L12 Pt3Ti in No. 221, zirconium incorporated on the titanium sublattice, dopant: Zr, 12.5% by r²SCAN → density of states within about 0.4 eV of the Fermi level 0.578 states/eV per atom
AuSbSn3 in No. 14 by r²SCAN+rVV10 → density of states within about 0.4 eV of the Fermi level 0.375 states/eV per atom
PbPt5Si in No. 123, neutral platinum antisite on the silicon site, 28-atom host supercell by TM → density of states within about 0.4 eV of the Fermi level 0.521 states/eV per atom
AgPtW in No. 129 by HSE06 → density of states within about 0.4 eV of the Fermi level 0.333 states/eV per atom
AgAu4 in No. 139, indium incorporated on the silver sublattice, 1/5 substitution by HSE06 → density of states within about 0.4 eV of the Fermi level 0.224 states/eV per atom
La2PdCu3Al4 in P-4m2 by r²SCAN+SOC → density of states within about 0.4 eV of the Fermi level 0.614 states/eV per atom
CMn6N2 in No. 162, chlorine incorporated on the nitrogen sublattice, 1/6 substitution by r²SCAN → density of states within about 0.4 eV of the Fermi level 0.567 states/eV per atom, spin polarisation near the Fermi level -17.91 %, net spin moment of the cell 52.5 μB, largest spin moment on one atom 2.942 μB
Mg8In in I4/mmm, neutral N interstitial, 27-atom cell by r²SCAN → density of states within about 0.4 eV of the Fermi level 0.377 states/eV per atom
C3N2Zr8 in No. 12, phosphorus incorporated on the carbon sublattice (site 2 of 2), 1/6 substitution by HSE12s → density of states within about 0.4 eV of the Fermi level 0.377 states/eV per atom
Ca2P3Rh7Sc in No. 119, titanium incorporated on the calcium sublattice, 1/4 substitution by HSE06 → density of states within about 0.4 eV of the Fermi level 0.443 states/eV per atom
BaAg2ZnF8 in P-1, neutral F interstitial, 36-atom cell by HSE06 → density of states within about 0.4 eV of the Fermi level 0.350 states/eV per atom
AlS3Y4 in No. 65 by HISS → density of states within about 0.4 eV of the Fermi level 0.283 states/eV per atom
RhZnSn in F-43m, Al substituting for Zn, 1 in 8 by AM05 → density of states within about 0.4 eV of the Fermi level 0.466 states/eV per atom
EuGe2-type BaSi2 by r²SCAN-L → density of states within about 0.4 eV of the Fermi level 0.295 states/eV per atom
As4NiPdSr2 in No. 6, silver incorporated on the palladium sublattice, 1/4 substitution by MS-PBEl (remark: doubtful: the average over energy may be far from the value at the Fermi level itself, and can even change the other way) → density of states within about 0.4 eV of the Fermi level 0.400 states/eV per atom
Ga4NiRuY2 in No. 38, neutral ruthenium antisite on the nickel site, 32-atom host supercell by GGA-PBEsol → density of states within about 0.4 eV of the Fermi level 0.641 states/eV per atom
CuAl2-type AgIn2, strontium incorporated on the indium sublattice, 1/16 substitution by GGA-PBEsol → density of states within about 0.4 eV of the Fermi level 0.374 states/eV per atom
AgAs8Cu15Sr4 in No. 8 by r²SCAN+D3(BJ) → density of states within about 0.4 eV of the Fermi level 0.216 states/eV per atom
Nb5Ta8 in No. 2, neutral tantalum antisite on the niobium site (site 3 of 3), 26-atom host supercell by HSE06 → density of states within about 0.4 eV of the Fermi level 1.076 states/eV per atom
CMo5N7Nb3 in No. 6, neutral niobium antisite on the molybdenum site (site 1 of 5), 32-atom host supercell by rev-vdW-DF2 → density of states within about 0.4 eV of the Fermi level 0.294 states/eV per atom
Pt2SSe2Te in Pm, neutral Se vacancy (site 4 of 4), 24-atom cell by r²SCAN → density of states within about 0.4 eV of the Fermi level 0.309 states/eV per atom
B20 AlPd, tin incorporated on the aluminum sublattice, 1/16 substitution by vdW-DF-cx → density of states within about 0.4 eV of the Fermi level 0.229 states/eV per atom
Hf2S in No. 194, rhenium incorporated on the hafnium sublattice, 1/16 substitution by GGA-PBEsol → density of states within about 0.4 eV of the Fermi level 0.420 states/eV per atom
B6MnV in No. 8 by revTPSS → density of states within about 0.4 eV of the Fermi level 0.292 states/eV per atom, spin polarisation near the Fermi level 11.13 %, largest spin moment on one atom 1.016 μB